{"formula": "diamond cubic Si", "sg": "Fd-3m", "case": "Au on Si's site next to interstitial vanadium (V, which isn't a vacancy), charge +2, spin 1, about C2v symmetry, nucleus: Si with 4 Si at 2.35 to 2.41 Å and 1 V at 2.75 Å, 2.75 Å from the atom with the most spin", "xc": "DD-PBE0 on HSE06 geometries", "net spin on the atom (in its Voronoi cell) [electrons]": 0.071}
{"formula": "m-HfO2", "case": "Hf-site Mg complexed with Hf-site Si (MgHf–SiHf), charge -1, spin 1/2, about C1 symmetry, nucleus: Si with 5 O at 1.67 to 1.84 Å, part of the defect, 1.72 Å from the atom with the most spin", "xc": "DD-PBE0 on HSE06 geometries", "remark": "this charge is never the stable one", "net spin on the atom (in its Voronoi cell) [electrons]": -0.003}
{"formula": "HfZrO4", "sg": "Pc", "case": "Hf-site W (WHf), polar orthorhombic phase, Hf and Zr in alternate (001) planes, charge +1, spin 1/2, about C1 symmetry, nucleus: Zr with 7 O at 2.02 to 2.27 Å, 3.42 Å from the atom with the most spin", "xc": "r2SCAN on HSE06 geometries", "net spin on the atom (in its Voronoi cell) [electrons]": 0.010}
{"formula": "HfSiO4", "sg": "I41/amd", "case": "Hf-site vanadium, charge 0, spin 1/2, about D2d symmetry, nucleus: Si with 4 O at 1.63 Å, 3.55 Å from the atom with the most spin, mean of 4 alike", "xc": "DD-PBE0 on HSE06 geometries", "net spin on the atom (in its Voronoi cell) [electrons]": 0.001}
{"formula": "4H-SiC", "case": "C on the Si site complexed with C-site Cl (CSi–ClC), 4H polytype, charge +2, spin 1/2, on the hexagonal site of Si and the quasi-cubic site of C, about Cs symmetry, nucleus: Si with 4 C at 1.90 to 1.98 Å, 3.2 Å from the atom with the most spin", "xc": "DD-PBE0 on HSE06 geometries", "net spin on the atom (in its Voronoi cell) [electrons]": 0.041}
{"formula": "monoclinic ZrO2", "sg": "P21/c", "case": "Nb on Zr's site next to Y on Zr's site, charge +1, spin 1/2, about C1 symmetry, nucleus: Nb with 7 O at 1.89 to 2.28 Å, part of the defect, 3.69 Å from the atom with the most spin", "xc": "PBEsol on HSE06 geometries", "net spin on the atom (in its Voronoi cell) [electrons]": -0.003}
{"formula": "zinc-blende GaP", "sg": "F-43m", "case": "Ga vacancy complexed with a H interstitial defect (V_Ga–H_i), charge -1, spin 1/2, about Cs symmetry, nucleus: Ga with 4 P at 2.35 to 2.38 Å, 2.35 Å from the atom with the most spin", "xc": "DD-PBE0 on HSE06 geometries", "net spin on the atom (in its Voronoi cell) [electrons]": 0.005}
{"formula": "hexagonal La2O3", "sg": "P-3m1", "case": "Cu on La's site, charge +2, spin 1, about C1 symmetry, nucleus: La with 7 O at 2.33 to 2.77 Å, 2.75 Å from the atom with the most spin", "xc": "r2SCAN on HSE06 geometries", "remark": "a lower, rearranged state exists", "net spin on the atom (in its Voronoi cell) [electrons]": -0.012}
{"formula": "zinc-blende InP", "sg": "F-43m", "case": "In-site Si complexed with a H interstitial defect (Si_In–H_i), charge +1, spin 1/2, about C3v symmetry, nucleus: In with 4 P at 2.54 to 2.59 Å, 6.86 Å from the atom with the most spin, mean of 3 alike", "xc": "PBEsol on HSE06 geometries", "remark": "this charge is never the stable one", "net spin on the atom (in its Voronoi cell) [electrons]": 0.019}
{"formula": "β-Si3N4", "sg": "P63/m", "case": "Ge on Si's site next to Si on N's site, charge +2, spin 1/2, on the N site with 3 Si at a mean 1.74 Å, about Cs symmetry, nucleus: Si with 4 N at 1.73 to 1.74 Å, 4.81 Å from the atom with the most spin, mean of 2 alike", "xc": "r2SCAN on HSE06 geometries", "net spin on the atom (in its Voronoi cell) [electrons]": 0.008}
{"formula": "α-quartz SiO2", "sg": "P3221", "case": "C on O's site next to S on O's site, charge +1, spin 1/2, about C1 symmetry, nucleus: Si with 3 O at 1.61 Å and 1 C at 1.86 Å, 1.86 Å from the atom with the most spin", "xc": "r2SCAN on HSE06 geometries", "net spin on the atom (in its Voronoi cell) [electrons]": 0.002}